Calculated properties

Si<sub>30</sub>C<sub>10</sub>O<sub>55</sub>H<sub>30</sub> supercell representing OSG (SiCOH) with 1 terminal methyl per 3 Si, reaction Si-O + HCl → Si-Cl + H-O of one molecule with one Si-O bond, at one 1.63 Å bond picked for a low product, with the attacked Si bonded to 3 O and 1 C, and the leaving O to 2 Si at an angle of 151° to the bond
functional: transition-state theory on r2SCAN+rVV10
remark: not checked against measurements; the glass is a bond-switching model; rough, as the saddle's unstable mode wasn't resolved; no tunnelling or back reaction
log₁₀(k<sub>0</sub>/s⁻¹) at 900 °C, with the zero-point term absorbed into the prefactor k<sub>0</sub>: 12.0

the reaction H2* → 2 H* on Ir(111) precovered with 16.5 Si per nm², 1.03 nm² cell
functional: RPBE//rev-vdW-DF2
remark: the surface itself rearranges; the layer has a lower arrangement that the search missed; the layer is metastable
activation energy from the adsorbed reactant: 0.83 eV

amorphous InGaZnO4 (cooled at 3 K/ps), Zn atom (bonded to 4 O; to 5 O without the defect; 2.32 Å from the defect) at an O vacancy (charge +2; the missing O was bonded to 1 In, 1 Ga and 2 Zn; nearest metals Zn at 2.1 Å, Zn at 2.3 Å, In at 2.5 Å, Zn at 3.0 Å and Ga at 3.1 Å)
functional: HSE06 on r2SCAN geometries
remark: such values missed their lab check; a learned potential made the glass; includes a lasting rearrangement of the glass
⁶⁷Zn quadrupole coupling constant (C_Q): -21.5 MHz

ZnO in the P63mc structure containing 8.8×10²⁰ fluorine impurities per cubic centimeter on 2.08% of the oxygen lattice positions, periodic array of neutral dopants, at the undoped r2SCAN lattice, no spin-orbit coupling
functional: r2SCAN meta-GGA
remark: the same calculation in HSE06 missed its lab check
m*<sub>opt</sub> ∥ c (undoped host, rigid bands, same n): 0.425 m0
optical effective mass perpendicular to the c axis (undoped host, rigid bands, same electron concentration): 0.444 m0

AlH<sub>2</sub>I(a) → AlHI(a) + H(a) on the Al-terminated (110) face of Al<sub>3</sub>Ti
functional: rev-vdW-DF2
aluminum-hydrogen distance in the activated complex (bond being broken): 2.72 Å
absolute value of the transition-state imaginary frequency, frozen slab: 496 1/cm
net QTAIM charge on the adsorbate in the transition state: -1.41 e
ZPE correction to the forward barrier: -0.07 eV

beta-SiC, Ca interstitial migration, path: the lowest for long-range travel, charge +2
functional: r2SCAN meta-GGA
remark: a rival form or path lies close; not checked against measurements
lowest eigenvalue of the saddle-point elastic dipole tensor relative to the orientation-averaged ground state (positive for lattice expansion): -11.2 eV
middle principal value of the elastic dipole difference between the transition state and the orientational average of the ground state, positive for expansion: -4.1 eV
largest principal value of the saddle-point elastic dipole tensor relative to the orientationally averaged ground-state dipole tensor (positive for lattice expansion): 19.4 eV

silicon adatom on the mixed rhodium–silicon termination of MnP-type RhSi(101), top atoms shifted to the lowest form found in the cut's own cell
functional: DFT (PBEsol)
remark: the same calculation in r2SCAN missed its lab check on pure metals' adatoms
barrier height for migration along the [010] direction: 0.34 eV
diffusion activation energy parallel to [010], including the defect formation energy, for the stoichiometric crystal at 300 °C: 1.35 eV
migration energy in the [010] direction referenced to the lowest metastable state on the path: 0.07 eV

MoO<sub>2</sub>Br<sub>2</sub>* → MoOBr<sub>2</sub>* + O* on Mo(110) precovered with 7.1 NH/nm², 1.12 nm² cell
functional: r2SCAN+rVV10//rev-vdW-DF2
remark: the same calculation in rev-vdW-DF2 missed its lab check on clean surfaces' barriers; the layer has a lower arrangement that the search missed; the layer rearranges into a higher form than its reference, and a lower one may exist; the search may have missed a lower arrangement of the layer
E<sub>TS</sub> − E(gas-phase reactant): -4.86 eV
E<sub>TS</sub>(covered) − E<sub>TS</sub>(clean), both relative to the gas phase: 0.85 eV

atomic H adsorbed on Al/Ni-terminated NiAl(110) precovered with 6.4 CN per nm², 0.94 nm² cell
functional: optB88-vdW//rev-vdW-DF2
remark: the same calculation in rev-vdW-DF2 missed its lab check on clean surfaces
energy of formation from H<sub>2</sub>(g): -0.06 eV
adsorption energy difference from the bare surface (positive if weaker): 0.19 eV

the gas-phase reaction GeI4 → GeI3 + I
functional: r2SCAN-D4//PBE0-D3(BJ)
bond dissociation enthalpy, ΔH_298: 202.6 kJ mol⁻¹

Ru_i in amorphous Si<sub>4</sub>O<sub>5</sub>N<sub>2</sub>, charge +2, Fermi level at mid-gap, mean over cells' lowest sites
functional: DD-PBE0 on r2SCAN geometries
remark: not checked against measurements; a learned potential made the glass; this method may prefer other sites
incorporation energy relative to an isolated Ru atom: -0.51 eV

reaction Ti(N(CH3)2)Cl2* → TiCl2* + N(CH3)2* on Si/Ti-terminated C54-TiSi2(131) (axes a < b < c)
functional: RPBE//rev-vdW-DF2
activation energy from the adsorbed reactant: 1.25 eV

gas-phase ion-pair dissociation e⁻ + RuHCl3 → RuCl3⁺ + H⁻ + e⁻
functional: B2GP-PLYP-D3(BJ)//ωB97X-D3(BJ)
remark: not checked against measurements; a ground state's spin is unsure
0 K thermochemical limit for the reaction: 11.20 eV

transition structure for gas-phase silyl-group transfer between Rh(CH<sub>2</sub>CHCH<sub>2</sub>)<sub>3</sub> and Si<sub>2</sub>H<sub>6</sub> to form Rh(CH<sub>2</sub>CHCH<sub>2</sub>)<sub>2</sub>(SiH<sub>3</sub>) and SiH<sub>3</sub>CH<sub>2</sub>CHCH<sub>2</sub>, singlet path
functional: ωB97X-D3(BJ)
interatomic distance R(Si-C) of the incipient bond: 2.08 Å
Mayer bond order (MBO) of the Si–C bond being formed: 0.74

gaseous ZnCl2(C2H4), name: dichloro(ethylene)zinc
functional: ωB97X-D3(BJ)
energy of zero-point vibrations: 1.516 eV

Si-I, substitutional Mg, charge +1, spin 3/2, about Td symmetry, nucleus: Si with 4 Si at 2.35 to 2.36 Å, 5.93 Å from the atom with the most spin, mean of 12 alike
functional: HSE06 hybrid DFT
remark: the isotropic part lacks core polarization
eigenvalue of A(²⁹Si) closest to zero: -2.56 MHz
²⁹Si hyperfine parameter A<sub>2</sub> (principal values ordered by magnitude): -2.64 MHz
largest-magnitude principal value of the ²⁹Si hyperfine tensor: -7.80 MHz

gaseous GaH(NH2)2, name: diamidohydridogallium
functional: ωB97M-V//ωB97X-D3(BJ)
N 2p character of the vertically ionized orbital: 99 %
r<sub>rms</sub> of the orbital vacated on vertical ionisation: 1.9 Å

amorphous HfO<sub>2</sub> surface with an OH density of 6.7 nm⁻², reaction O-H* + HfCpCl3 → O-HfCl3* + CpH (HfCpCl3 = trichloro(cyclopentadienyl)hafnium) at a full inhibitor layer of bis(dimethylamino)dimethylsilane (bound by SiMe2(NMe2)2 + H* → SiC4H12N* + C2H7N; 1.7 per nm²), less one molecule per cell,, 1.19 nm² cell
functional: rev-vdW-DF2//r2SCAN+rVV10
remark: not checked against measurements; includes a rearrangement of the surface; one patch of a glass that a learned potential made; other bonds change too
reaction energy from the separated reactants to the adsorbed products: -1.20 eV

NH<sub>2</sub>N* dissociation to NHN* + H* at the (110) surface of tungsten
functional: harmonic transition-state theory on r2SCAN+rVV10//rev-vdW-DF2
remark: the same calculation in rev-vdW-DF2 missed its lab check on barriers
base-10 logarithm of the forward reaction rate constant in s⁻¹ at 200 °C: 2.6
base-10 logarithm of the forward reaction rate constant in s⁻¹ at 300 °C: 4.5
base-10 logarithm of the forward reaction rate constant in s⁻¹ at 400 °C: 5.8
common logarithm of the rate constant of the back reaction in s⁻¹ per site, at 300 °C and unit coverages: -3.8

pristine Cu(111), inhibitor layer of pivalic acid (bound by tBuCOOH → C5H9O2* + ½ H2), 1.48 nm² cell, 0.7 molecules per nm²
functional: r2SCAN+rVV10
mean d_O-Cu at the adsorbate-surface interface: 1.96 Å
mean Bader charge of the largest adsorbed fragment of a molecule: -0.64 e
difference in cell dipole moment, inhibited minus uninhibited surface (positive if its positive end points outward): 0.26 e Å

amorphous Si3N4 with 4.3 NH2 and 4.3 NH per nm², reaction N-H* + Hf(MeCp)2Me(OMe) → N-Hf(MeCp)2(OMe)* + CH4 (Hf(MeCp)2Me(OMe) = methoxo(methyl)bis(methylcyclopentadienyl)hafnium) at a full inhibitor layer of acetic acid (bound by AcOH + NH2* → C2H3O2* + NH3; 4.3 per nm²), less one molecule per cell,, 1.16 nm² cell
functional: HSE06-D3(BJ)//r2SCAN+rVV10
remark: not checked against measurements; a spectator ligand has slipped on or left its metal; its edge-sharing tetrahedra may be unusually reactive; one patch of a glass that a learned potential made; the slab has a lower form
TS energy relative to separated reactants: 1.13 eV
activation energy E<sub>a</sub> referenced to the adsorbed state: 2.24 eV
ΔE<sub>TS</sub> = E<sub>TS</sub>(with inhibitor) − E<sub>TS</sub>(without inhibitor), best site on each surface: 1.21 eV
reaction energy from the separated reactants to the adsorbed products: -1.04 eV
reaction energy between isolated reactants and isolated products: -1.02 eV

Ag cluster (n = 2) deposited on α-cristobalite SiO<sub>2</sub>(101) with 4.9 Q³ (single) silanols per nm², lowest flat-lying form
functional: r2SCAN+rVV10
remark: the flat form isn't level
d<sub>min</sub>(Ag-Ag) in the cluster: 2.54 Å
shortest adsorbate–O(surface) distance: 2.35 Å
Σq_Bader over the cluster atoms: 0.07 e
cluster net spin magnetic moment from Hirshfeld analysis: 0.0 μB
metal–support adhesion energy of the whole cluster, with the free cluster held in its adsorbed shape (positive if bound): 0.94 eV

VSi<sub>2</sub> [#180], shear displacement by [0001] across the (01-10) plane, between atomic planes 0.64 Å apart
functional: RPBE on r2SCAN geometries
remark: not checked against measurements
unstable stacking fault energy γ<sub>usf</sub> with relaxation only normal to the slip plane: 2788 mJ/m²

Al<sub>2</sub>SiO<sub>5</sub> with an amorphous structure, reaction Si-O + HF → Si-F + H-O of one molecule with one Si-O bond, mean over 3 typical bonds
functional: PBE0-D3(BJ) on r2SCAN+rVV10 geometries
remark: the same calculation in r2SCAN+rVV10 missed its lab check on reaction energies; a learned potential made the glass; the search is unsure in glasses with a metal; at some sites it includes a lasting rearrangement of the glass
reaction energy relative to the gas-phase molecule and the pristine glass (negative = exothermic): 0.07 eV